Relaxed structures from a DFT study of C on Si's site next to Sc on Si's site in SiC (P63mc)

They can include metastable forms and reference structures, such as a clean host or a free molecule. Learned potentials proposed many of the starting structures, and made any amorphous part.

A periodic cell (C201ScSi198, charge +1), relaxed in HSE06:
400
Lattice="15.3638 0 0 -7.6819 13.3055 0 0 0 20.1123" pbc="T T T"
Si 9.218 0.001 -0.002
Si 12.291 0.001 0
Si 10.754 2.662 -0.001
Si -3.074 5.323 -0.001
Si 0 5.323 -0.002
Si 3.073 5.322 -0.001
Si 6.145 5.322 -0.001
Si 9.218 5.323 0
Si -4.61 7.986 -0.002
Si 1.537 7.984 -0.001
Si 4.609 7.984 0
Si 7.682 7.986 0.001
Si 0 10.646 -0.002
Si 3.074 10.646 0
Si 6.148 10.646 0.002
C -0.002 0.003 1.882
C 3.07 0.002 1.883
C 6.147 0.002 1.882
C 9.218 0.001 1.887
C 12.291 0.001 1.887
C -1.537 2.663 1.884
C 1.533 2.665 1.878
C 4.611 2.663 1.88
C 7.681 2.661 1.886
C 10.754 2.662 1.887
C -3.073 5.323 1.885
C 0 5.323 1.886
C 3.073 5.321 1.889
C 6.145 5.321 1.888
C 9.218 5.323 1.886
C -4.609 7.987 1.888
C -1.536 7.985 1.884
C 1.537 7.983 1.886
C 4.61 7.983 1.886
C 7.683 7.987 1.891
C -6.144 10.644 1.883
C -3.073 10.645 1.884
C 0.001 10.645 1.886
C 3.074 10.646 1.886
C 6.15 10.646 1.892
Si -0.001 1.777 2.509
Si 3.071 1.784 2.496
Si 6.145 1.774 2.511
Si 9.218 1.775 2.514
Si 12.29 1.775 2.514
Si -1.537 4.437 2.512
Si 1.535 4.436 2.513
Si 4.61 4.433 2.515
Si 7.683 4.436 2.513
Si 10.755 4.436 2.513
Si -3.072 7.097 2.511
Si 0 7.097 2.513
Si 3.074 7.096 2.513
Si 6.146 7.097 2.513
Si 9.219 7.097 2.514
Si -4.61 9.761 2.516
Si -1.535 9.758 2.51
Si 1.539 9.757 2.511
Si 4.611 9.758 2.513
Si 7.688 9.761 2.522
Si -6.153 12.415 2.504
Si -3.071 12.419 2.501
Si 0 12.419 2.513
Si 3.073 12.42 2.515
Si 6.145 12.421 2.516
C 0 1.779 4.404
C 3.068 1.79 4.384
C 6.144 1.772 4.41
C 9.217 1.774 4.409
C 12.29 1.775 4.407
C -1.537 4.437 4.405
C 1.534 4.435 4.411
C 4.61 4.427 4.416
C 7.683 4.435 4.408
C 10.755 4.436 4.407
C -3.07 7.098 4.403
C 0 7.098 4.408
C 3.075 7.093 4.407
C 6.146 7.095 4.405
C 9.22 7.097 4.406
C -4.607 9.764 4.418
C -1.534 9.76 4.406
C 1.541 9.755 4.403
C 4.613 9.756 4.404
C 7.695 9.764 4.427
C -6.155 12.415 4.396
C -3.074 12.423 4.393
C -0.002 12.419 4.41
C 3.072 12.419 4.41
C 6.147 12.422 4.411
Si 0 0.009 5.028
Si 3.059 0.015 4.957
Si 9.218 0 5.029
Si 12.291 0.002 5.031
Si 4.606 2.65 5.027
Si -1.539 2.664 5.025
Si 1.533 2.661 5.027
Si 7.683 2.662 5.025
Si 10.755 2.663 5.027
Si -3.073 5.324 5.024
Si -0.003 5.324 5.027
Si 3.072 5.321 5.025
Si 6.147 5.321 5.025
Si 9.22 5.324 5.027
Si -4.605 7.981 5.023
Si -1.537 7.985 5.026
Si 1.539 7.982 5.024
Si 4.611 7.983 5.025
Si 7.683 7.982 5.026
Si 0.008 10.641 5.021
Si 3.077 10.643 5.025
Si 6.146 10.646 5.027
Si -3.066 10.651 5.016
Si -1.54 13.303 5.024
Si -6.134 10.655 5.055
C 3.047 0.037 6.806
C 0.006 0.018 6.918
C 9.211 0 6.919
C 12.292 0.002 6.92
C 4.601 2.633 6.949
C -1.538 2.665 6.911
C 1.536 2.655 6.932
C 7.678 2.659 6.917
C 10.753 2.662 6.914
C -3.072 5.323 6.911
C -0.002 5.323 6.917
C 3.074 5.317 6.916
C 6.142 5.315 6.916
C 9.219 5.323 6.916
C -4.599 7.983 6.902
C -1.54 7.992 6.918
C 1.541 7.978 6.912
C 4.611 7.981 6.914
C 7.678 7.982 6.905
C 0.018 10.636 6.906
C 3.079 10.642 6.911
C 6.144 10.642 6.905
C -3.055 10.664 6.916
C -1.549 13.298 6.927
C -6.116 10.67 7.009
Si 4.552 0.829 7.513
Si 7.671 0.886 7.542
Si 10.752 0.888 7.544
Si 13.827 0.896 7.546
Si -0.005 3.547 7.543
Si 3.07 3.547 7.531
Si 6.141 3.54 7.526
Si 9.219 3.549 7.542
Si 12.29 3.551 7.541
Si -1.541 6.213 7.541
Si 1.535 6.206 7.537
Si 4.61 6.21 7.538
Si 7.681 6.207 7.543
Si 10.76 6.209 7.545
Si -3.081 8.883 7.537
Si 0.007 8.864 7.54
Si 3.076 8.869 7.542
Si 6.149 8.871 7.544
Si -1.499 11.519 7.54
Si 1.549 11.528 7.541
Si 4.611 11.53 7.548
Si -4.546 11.64 7.466
Si 1.555 0.875 7.559
Si 9.223 8.831 7.556
Si 7.644 11.559 7.557
C 4.333 0.245 9.375
C 7.628 0.881 9.435
C 10.745 0.888 9.435
C 13.836 0.915 9.437
C 0.012 3.528 9.436
C 3.065 3.535 9.432
C 6.141 3.519 9.427
C 9.211 3.54 9.435
C 12.291 3.548 9.434
C -1.542 6.217 9.435
C 1.535 6.198 9.432
C 4.605 6.205 9.435
C 7.668 6.183 9.435
C 10.771 6.19 9.436
C 9.216 8.725 9.392
C 0.012 8.849 9.433
C -3.107 8.93 9.432
C 3.073 8.865 9.435
C 6.145 8.868 9.434
C -1.421 11.484 9.432
C 1.558 11.528 9.433
C 4.595 11.528 9.437
C 7.553 11.609 9.394
C -4.117 12.155 9.36
C 1.677 0.802 9.51
Sc -5.939 10.789 9.872
Si 15.358 0 10.07
C 2.972 0.081 10.144
Si 1.539 2.628 10.076
Si 7.69 2.646 10.067
Si 10.755 2.66 10.057
Si 13.821 2.668 10.061
Si -0.002 5.317 10.059
Si 6.144 5.344 10.067
Si 9.221 5.319 10.057
Si 12.293 5.315 10.06
Si 3.065 5.351 10.067
Si -1.543 7.999 10.058
Si 1.544 7.973 10.06
Si 4.613 7.991 10.058
Si 7.685 7.978 10.055
Si 10.74 7.964 10.059
Si 0.067 10.61 10.065
Si 3.082 10.643 10.06
Si -2.953 10.704 10.088
Si 6.14 10.651 10.056
Si -1.547 13.22 10.078
Si 1.526 13.297 10.057
Si 4.612 13.303 10.055
Si 4.599 2.921 10.155
C 3.044 0.02 11.751
C 12.288 0.001 11.941
C 15.351 0.006 11.947
C 4.607 2.646 11.941
C -1.541 2.667 11.945
C 1.526 2.67 11.945
C 7.681 2.66 11.942
C 10.753 2.662 11.942
C -3.072 5.323 11.945
C -0.003 5.325 11.942
C 3.071 5.322 11.944
C 6.143 5.319 11.945
C 9.218 5.322 11.942
C -4.606 7.982 11.944
C -1.54 7.989 11.941
C 1.538 7.98 11.944
C 4.61 7.982 11.943
C 7.683 7.982 11.942
C 0.013 10.636 11.947
C 3.076 10.641 11.945
C 6.147 10.644 11.942
C -3.066 10.653 11.944
C -1.541 13.3 11.941
C 1.531 13.304 11.94
C -6.133 10.652 12.018
Si 3.044 1.76 12.537
Si -6.155 12.414 12.545
Si -3.1 12.433 12.528
Si -0.014 1.774 12.576
Si 6.163 1.764 12.571
Si 9.223 1.771 12.574
Si 12.289 1.774 12.573
Si -1.541 4.437 12.577
Si 1.527 4.441 12.577
Si 7.688 4.437 12.576
Si 10.755 4.436 12.574
Si 4.608 4.464 12.593
Si -3.077 7.097 12.574
Si -0.002 7.099 12.572
Si 3.075 7.104 12.579
Si 6.151 7.107 12.576
Si 9.218 7.1 12.572
Si -4.621 9.759 12.577
Si -1.528 9.757 12.579
Si 1.547 9.753 12.582
Si 4.616 9.76 12.575
Si 7.699 9.768 12.562
Si 0.005 12.409 12.575
Si 3.074 12.416 12.57
Si 6.14 12.414 12.572
C 3.071 1.765 14.431
C -6.138 12.44 14.448
C -3.094 12.43 14.428
C -0.005 1.779 14.462
C 6.145 1.774 14.452
C 9.217 1.774 14.462
C 12.289 1.774 14.463
C -1.538 4.437 14.465
C 1.535 4.437 14.462
C 4.607 4.431 14.466
C 7.682 4.435 14.463
C 10.754 4.436 14.464
C -3.071 7.096 14.464
C -0.001 7.098 14.462
C 3.073 7.096 14.466
C 6.145 7.095 14.464
C 9.219 7.098 14.464
C -4.598 9.752 14.468
C -1.535 9.761 14.463
C 1.539 9.756 14.468
C 4.609 9.757 14.465
C 7.676 9.755 14.464
C -0.004 12.418 14.461
C 3.071 12.418 14.461
C 6.145 12.418 14.463
Si 0 0.003 15.079
Si 3.066 0.003 15.083
Si 9.218 -0.001 15.085
Si 12.291 -0.001 15.085
Si 1.533 2.66 15.075
Si 4.606 2.653 15.076
Si 7.683 2.662 15.084
Si 10.754 2.662 15.086
Si 13.823 2.663 15.086
Si -3.074 5.324 15.087
Si -0.004 5.325 15.087
Si 3.068 5.325 15.089
Si 6.15 5.325 15.088
Si 9.22 5.326 15.087
Si -4.607 7.983 15.087
Si -1.538 7.985 15.086
Si 1.536 7.983 15.089
Si 4.611 7.985 15.088
Si 7.682 7.988 15.086
Si -6.144 10.648 15.063
Si -3.077 10.648 15.075
Si 0.002 10.643 15.087
Si 3.075 10.644 15.088
Si 6.148 10.643 15.086
Si -1.546 13.303 15.072
C -0.001 0.001 16.966
C 3.072 0.003 16.965
C 6.141 -0.001 16.959
C 9.217 0 16.969
C 12.289 0 16.97
C -1.538 2.662 16.97
C 1.538 2.661 16.961
C 4.606 2.659 16.96
C 7.68 2.661 16.967
C 10.753 2.661 16.97
C -3.074 5.323 16.972
C 0 5.324 16.97
C 3.073 5.322 16.97
C 6.144 5.322 16.97
C 9.217 5.323 16.971
C -4.61 7.984 16.971
C -1.537 7.985 16.97
C 1.536 7.983 16.972
C 4.609 7.984 16.973
C 7.681 7.983 16.972
C -6.146 10.649 16.958
C 0 10.645 16.97
C 3.073 10.645 16.972
C 6.145 10.646 16.972
C -3.072 10.651 16.963
Si 1.534 0.887 17.594
Si 4.608 0.886 17.595
Si 7.68 0.886 17.594
Si 10.754 0.887 17.599
Si 13.826 0.887 17.597
Si -0.001 3.549 17.595
Si 3.072 3.548 17.595
Si 6.144 3.548 17.595
Si 9.217 3.549 17.599
Si 12.29 3.549 17.6
Si -1.538 6.211 17.599
Si 1.536 6.21 17.601
Si 4.609 6.211 17.601
Si 7.682 6.211 17.601
Si 10.754 6.211 17.601
Si -3.074 8.874 17.595
Si 0 8.871 17.6
Si 3.073 8.872 17.601
Si 6.146 8.872 17.601
Si 9.218 8.874 17.594
Si -4.611 11.533 17.592
Si -1.537 11.532 17.596
Si 1.537 11.532 17.6
Si 4.61 11.532 17.601
Si 7.682 11.532 17.595
C 1.535 0.889 19.486
C 4.609 0.888 19.486
C 7.681 0.887 19.486
C 10.754 0.888 19.491
C 13.826 0.888 19.489
C -0.001 3.55 19.486
C 3.073 3.548 19.487
C 6.145 3.549 19.486
C 9.217 3.549 19.491
C 12.29 3.549 19.491
C -1.537 6.211 19.491
C 1.537 6.209 19.492
C 4.609 6.209 19.492
C 7.681 6.211 19.494
C 10.754 6.211 19.493
C -3.073 8.873 19.488
C 0.001 8.871 19.491
C 3.073 8.871 19.492
C 6.146 8.872 19.493
C 9.218 8.872 19.488
C -4.61 11.533 19.486
C -1.536 11.533 19.488
C 1.537 11.532 19.491
C 4.61 11.532 19.494
C 7.683 11.533 19.489
Si -0.002 0.001 20.107
Si 3.071 0.001 20.106
Si 6.146 0.001 20.107
Si -1.538 2.662 20.109
Si 1.534 2.663 20.105
Si 4.61 2.662 20.106
Si 7.681 2.661 20.109
Si -1.537 7.985 20.11
Si -6.146 10.645 20.107
Si -3.074 10.645 20.107

A periodic cell (C201ScSi198, net moment 1 μB), relaxed in HSE06:
400
Lattice="15.3638 0 0 -7.6819 13.3055 0 0 0 20.1123" pbc="T T T"
Si -0.002 0.002 0
Si 3.071 0.003 0.003
Si 6.143 0 0
Si 1.534 2.661 -0.001
Si 4.605 2.661 0.002
Si 13.825 2.66 -0.002
Si -3.073 5.32 0
Si -0.002 5.32 -0.001
Si 6.145 5.322 -0.002
Si 9.217 5.322 -0.001
Si -4.609 7.982 -0.001
Si -1.535 7.981 0.003
Si 1.534 7.98 0.002
Si 4.609 7.983 -0.002
Si 7.682 7.983 -0.001
Si -6.146 10.645 -0.001
Si -3.073 10.644 0.001
Si -0.002 10.643 0
Si 6.144 10.644 -0.001
C -0.003 0.003 1.889
C 3.069 0.006 1.893
C 6.14 -0.001 1.887
C 1.531 2.663 1.888
C 4.601 2.661 1.893
C 7.675 2.66 1.883
C 10.748 2.659 1.881
C 13.822 2.658 1.888
C -3.072 5.319 1.889
C -0.002 5.317 1.888
C 3.075 5.323 1.885
C 6.146 5.323 1.885
C 9.217 5.321 1.885
C -4.609 7.982 1.886
C -1.533 7.978 1.893
C 1.532 7.977 1.893
C 4.61 7.983 1.885
C 7.682 7.984 1.886
C -6.146 10.645 1.886
C -3.074 10.644 1.889
C -0.004 10.641 1.887
C 3.069 10.639 1.883
C 6.144 10.644 1.885
C 1.53 13.302 1.881
C 4.604 13.3 1.881
Si -0.005 1.777 2.52
Si 3.061 1.78 2.528
Si 6.14 1.773 2.514
Si 9.21 1.77 2.507
Si 12.282 1.769 2.505
Si -1.536 4.429 2.52
Si 1.539 4.437 2.508
Si 4.611 4.437 2.513
Si 7.682 4.434 2.513
Si 10.753 4.432 2.512
Si -3.073 7.094 2.514
Si -0.001 7.083 2.528
Si 3.075 7.097 2.514
Si 6.147 7.097 2.514
Si 9.218 7.095 2.514
Si -4.611 9.757 2.514
Si -1.538 9.753 2.518
Si 1.532 9.753 2.514
Si 4.608 9.758 2.513
Si 7.681 9.758 2.514
Si -6.148 12.419 2.514
Si -3.078 12.419 2.518
Si -0.006 12.415 2.513
Si 3.065 12.414 2.507
Si 6.142 12.418 2.512
C -0.008 1.784 4.42
C 3.047 1.792 4.436
C 6.135 1.772 4.405
C 9.203 1.767 4.396
C 12.27 1.762 4.392
C -1.532 4.424 4.42
C 1.551 4.444 4.396
C 4.615 4.438 4.406
C 7.684 4.434 4.405
C 10.755 4.431 4.403
C -3.072 7.093 4.403
C 0.002 7.066 4.436
C 3.079 7.1 4.406
C 6.149 7.098 4.406
C 9.22 7.095 4.406
C -1.539 9.747 4.412
C 1.529 9.749 4.405
C -4.611 9.757 4.405
C 4.609 9.76 4.405
C 7.682 9.76 4.406
C -6.148 12.421 4.403
C -3.084 12.422 4.412
C -0.011 12.412 4.405
C 3.058 12.409 4.396
C 6.142 12.421 4.403
Si -0.001 0.002 5.022
Si 3.06 0.01 5.034
Si 13.804 2.648 5.032
Si 4.604 2.665 5.026
Si 7.674 2.658 5.024
Si 10.736 2.652 5.016
Si -3.071 5.321 5.022
Si 3.087 5.331 5.024
Si 6.153 5.325 5.027
Si 9.222 5.32 5.028
Si -4.607 7.982 5.025
Si -1.534 7.967 5.034
Si 1.538 7.977 5.026
Si 4.615 7.989 5.027
Si 7.686 7.986 5.028
Si -6.146 10.647 5.025
Si -3.076 10.642 5.029
Si -0.005 10.638 5.028
Si 3.066 10.639 5.024
Si 6.146 10.648 5.028
Si -1.544 13.304 5.028
Si 1.526 13.299 5.024
Si 4.592 13.294 5.016
Si 1.506 2.701 5.052
Si 0.019 5.276 5.052
C 0.006 0.008 6.898
C 3.045 0.044 6.92
C 6.134 -0.001 6.914
C 13.608 2.534 6.884
C 10.706 2.646 6.891
C 4.608 2.665 6.91
C 7.667 2.657 6.908
C -3.063 5.324 6.898
C 3.109 5.343 6.914
C 6.161 5.327 6.914
C 9.227 5.322 6.915
C -1.513 7.937 6.92
C -4.603 7.985 6.91
C 1.54 7.981 6.91
C 4.621 7.994 6.914
C 7.691 7.988 6.914
C -6.141 10.649 6.91
C -3.075 10.644 6.914
C -0.006 10.635 6.914
C 3.062 10.633 6.908
C 6.15 10.652 6.915
C 1.521 13.297 6.91
C 4.571 13.271 6.891
C 1.442 2.821 6.979
C 0.091 5.161 6.979
Si 13.803 0.802 7.541
Si 4.603 0.894 7.546
Si 7.673 0.884 7.543
Si 10.739 0.878 7.539
Si 9.197 3.546 7.547
Si 6.15 3.554 7.545
Si 12.205 3.57 7.541
Si 4.64 6.227 7.545
Si 7.696 6.215 7.544
Si 10.763 6.215 7.546
Si -3.063 8.856 7.544
Si 0.003 8.862 7.546
Si 3.08 8.871 7.545
Si 6.157 8.879 7.544
Si 9.227 8.876 7.543
Si -4.617 11.547 7.544
Si -1.539 11.53 7.543
Si 1.53 11.525 7.543
Si 4.596 11.514 7.547
Si 7.691 11.536 7.546
Si 1.494 0.946 7.56
Si 3.119 3.587 7.555
Si -1.507 6.143 7.56
Si 1.592 6.23 7.555
C 0.513 3.845 7.673
C 0.392 3.775 9.074
C 13.826 0.694 9.37
C 1.531 0.889 9.437
C 4.612 0.89 9.436
C 7.678 0.886 9.434
C 10.751 0.885 9.429
C 9.186 3.547 9.436
C 3.15 3.565 9.435
C 6.159 3.554 9.434
C 12.123 3.644 9.37
C -1.537 6.204 9.437
C 4.63 6.221 9.435
C 7.689 6.216 9.434
C 10.743 6.243 9.435
C 1.59 6.268 9.435
C -3.068 8.873 9.434
C 0.004 8.872 9.436
C 3.084 8.879 9.434
C 6.155 8.873 9.434
C 9.224 8.874 9.433
C -4.605 11.534 9.434
C -1.535 11.532 9.434
C 1.534 11.529 9.434
C 4.592 11.505 9.436
C 7.706 11.504 9.435
Sc -1.409 2.734 9.84
Si 1.628 2.662 10.014
Si 10.733 2.669 10.049
Si 0.047 5.401 10.014
Si 4.605 13.283 10.049
Si 9.218 0 10.054
Si 4.649 2.661 10.064
Si 7.678 2.66 10.06
Si 3.104 5.341 10.066
Si 6.16 5.327 10.058
Si 9.22 5.324 10.054
Si 12.258 5.334 10.056
Si -4.612 7.996 10.059
Si -1.536 7.988 10.056
Si 1.556 8.018 10.064
Si 4.621 7.993 10.058
Si 7.689 7.988 10.056
Si -6.136 10.636 10.059
Si -3.069 10.647 10.055
Si 0 10.647 10.057
Si 3.07 10.642 10.06
Si 6.148 10.645 10.054
Si -4.605 13.304 10.056
Si -1.534 13.304 10.057
Si 7.675 13.271 10.056
C 3.072 0.002 11.939
C 6.146 0 11.943
C 9.218 0 11.942
C 1.529 2.675 11.902
C 4.616 2.662 11.945
C 7.681 2.66 11.946
C 10.752 2.661 11.939
C -3.073 5.326 11.942
C 0.008 5.309 11.902
C 3.083 5.328 11.944
C 6.152 5.325 11.943
C 9.221 5.324 11.942
C -4.606 7.988 11.945
C -1.535 7.982 11.939
C 1.541 7.989 11.945
C 4.614 7.988 11.943
C 7.686 7.986 11.942
C -6.14 10.644 11.945
C -3.071 10.645 11.942
C 0 10.645 11.943
C 3.071 10.645 11.946
C 6.148 10.646 11.942
C -7.679 13.303 11.942
C 4.608 13.304 11.939
C -1.528 2.666 12.018
Si -0.013 1.78 12.566
Si 3.071 1.778 12.558
Si 6.15 1.773 12.577
Si 9.223 1.775 12.571
Si 12.306 1.783 12.559
Si -1.538 4.421 12.566
Si 1.542 4.438 12.557
Si 4.618 4.437 12.573
Si 7.687 4.435 12.571
Si 10.758 4.432 12.569
Si -3.073 7.095 12.571
Si 0.003 7.093 12.558
Si 3.079 7.103 12.573
Si 6.151 7.099 12.571
Si 9.222 7.097 12.571
Si -4.607 9.759 12.575
Si -1.535 9.758 12.571
Si 1.537 9.762 12.577
Si 4.612 9.762 12.571
Si 7.684 9.76 12.571
Si -6.147 12.419 12.571
Si -3.072 12.42 12.571
Si 0.002 12.42 12.572
Si 3.076 12.422 12.571
Si 6.144 12.423 12.569
C 0.014 1.77 14.466
C 3.071 1.778 14.452
C 6.146 1.774 14.466
C 9.217 1.774 14.464
C 12.284 1.77 14.465
C -1.533 4.45 14.466
C 1.537 4.435 14.452
C 4.612 4.437 14.463
C 7.684 4.436 14.464
C 10.757 4.435 14.463
C -3.073 7.099 14.463
C 0.002 7.093 14.452
C 3.075 7.098 14.463
C 6.148 7.098 14.463
C 9.22 7.097 14.463
C -4.608 9.758 14.466
C -1.536 9.757 14.463
C 1.536 9.758 14.466
C 4.61 9.759 14.464
C 7.683 9.759 14.463
C -6.143 12.417 14.463
C -3.073 12.419 14.463
C -0.001 12.418 14.464
C 3.072 12.418 14.464
C 6.146 12.421 14.463
Si 0.003 0.001 15.084
Si 3.072 0.002 15.08
Si 6.146 0 15.085
Si 9.219 0 15.083
Si 12.29 0.003 15.083
Si -1.535 2.662 15.066
Si 1.537 2.661 15.083
Si 4.609 2.662 15.081
Si 7.683 2.661 15.084
Si 10.757 2.659 15.083
Si -3.07 5.324 15.084
Si 0 5.323 15.083
Si 3.073 5.322 15.08
Si 6.149 5.323 15.084
Si 9.222 5.322 15.083
Si -4.608 7.984 15.085
Si -1.535 7.982 15.08
Si 1.537 7.983 15.081
Si 4.612 7.986 15.084
Si 7.684 7.985 15.084
Si -6.144 10.645 15.085
Si -3.072 10.645 15.085
Si 0 10.645 15.085
Si 3.073 10.646 15.084
Si 6.147 10.648 15.083
C 0 -0.001 16.971
C 3.072 0.002 16.968
C 6.144 0 16.971
C 9.217 -0.001 16.97
C -1.536 2.661 16.963
C 1.538 2.663 16.97
C 4.607 2.661 16.968
C 7.681 2.661 16.971
C 10.753 2.661 16.971
C -3.073 5.323 16.971
C 0.003 5.323 16.97
C 3.073 5.322 16.968
C 6.146 5.322 16.97
C 9.219 5.323 16.97
C -4.608 7.983 16.972
C -1.535 7.982 16.968
C 1.535 7.982 16.968
C 4.609 7.984 16.97
C 7.683 7.984 16.97
C -6.145 10.645 16.972
C -3.073 10.645 16.972
C -0.001 10.644 16.971
C 3.072 10.643 16.971
C 6.146 10.645 16.97
C 4.609 13.304 16.971
Si 1.535 0.888 17.598
Si 4.608 0.888 17.599
Si 7.681 0.887 17.598
Si 10.754 0.887 17.597
Si 13.827 0.889 17.595
Si -0.002 3.547 17.595
Si 3.072 3.549 17.599
Si 6.144 3.548 17.598
Si 9.218 3.548 17.598
Si 12.292 3.547 17.595
Si -1.536 6.208 17.598
Si 1.536 6.209 17.599
Si 4.609 6.209 17.597
Si 7.683 6.21 17.598
Si 10.755 6.208 17.6
Si -3.071 8.87 17.599
Si 0 8.869 17.599
Si 3.072 8.869 17.598
Si 6.146 8.871 17.598
Si 9.219 8.871 17.599
Si -4.609 11.533 17.599
Si -1.537 11.531 17.6
Si 1.536 11.531 17.598
Si 4.609 11.531 17.598
Si 7.682 11.533 17.6
C 1.535 0.888 19.491
C 4.607 0.888 19.492
C 7.679 0.886 19.49
C 10.752 0.885 19.489
C 13.825 0.887 19.49
C -0.002 3.547 19.49
C 3.071 3.548 19.492
C 6.141 3.548 19.491
C 9.215 3.548 19.49
C 12.29 3.547 19.49
C -1.537 6.208 19.491
C 1.536 6.208 19.492
C 4.609 6.209 19.489
C 7.682 6.209 19.49
C 10.755 6.208 19.493
C -3.071 8.869 19.494
C -0.001 8.868 19.492
C 3.07 8.867 19.491
C 6.145 8.87 19.49
C 9.219 8.871 19.491
C -4.609 11.534 19.494
C -1.537 11.531 19.492
C 1.534 11.529 19.49
C 4.607 11.529 19.49
C 7.681 11.532 19.493
Si 7.678 2.661 20.11
Si 10.751 2.66 20.107
Si 3.073 5.323 20.11
Si 3.071 10.642 20.11
Si 1.533 13.304 20.108
Si 4.606 13.303 20.107
